Simulation summary

beta-MnS (F-43m) by RPBE -> spin moment at the Mn site 3.98 Bohr magnetons [expt.: ordered moment 5 μB (β, zinc blende, for Mn)]
FeB-type MnB by BLYP -> spin moment at the Mn site 1.88 Bohr magnetons